Computed values

short-circuited TiN(111)/Hf0.5Zr0.5O2(001)/TiN(111) capacitor with a polar Pca2_1 film and Ti-terminated electrodes, 8 cation planes thick, ordered alloy, rock-salt TiN strained to fit the film, abrupt single-domain model, polarization counted from cubic fluorite, polarized from bottom to top, with one O moved from the film's outermost layer into the electrode at the top interface, one per 79 Å², neutral cell, planes counted from the interface that the polarization points away from by r²SCAN+rVV10 (remark: not checked against measurements; an electrode reconstructed; the defect may be spread over several sites; the film became distorted at an interface) → density of states at the Fermi level in cation plane 1 0.23 per eV per cation, density of states at the Fermi level in cation plane 2 0.013 per eV per cation, density of states at the Fermi level in cation plane 3 0.0017 per eV per cation, density of states at the Fermi level in cation plane 4 0.00024 per eV per cation, density of states at the Fermi level in cation plane 5 0.00075 per eV per cation, density of states at the Fermi level in cation plane 6 0.013 per eV per cation